Calculated properties

Formula, Symmetry, Case, measured, Functional, Calculated bandgap energy [eV]
V2MoCr, F-43m, -1.5% biaxial strain in the (001) plane, -, HSE12s, 0.00
Ca2SbF, Pmmn, -, -, DD-PBE0, 1.73
ordered Ge0.25Si0.75, R3m, "+1.6% biaxial strain in the (0001) plane, other dimensions held", -, PBEsol, 0.41
RbCa2BO3Br2, R32, -, -, PBEsol+U, 3.99
K2PbGeBr6, R3, at 1.5 GPa, -, PBEsol, 1.61
BaGa2S2Te2, Cccm, -, -, r2SCAN, 1.65
MoSi2-type Au2Al, I4/mmm, -1% biaxial strain in the (001) plane, "unstrained Au2Al (phase not stated): band gap = 0 eV (metallic, no gap)", rSCAN, 0.00
LaYTa2O8, P2, "+2.4% biaxial strain in the (001) plane, other dimensions held", -, HSE06, 5.60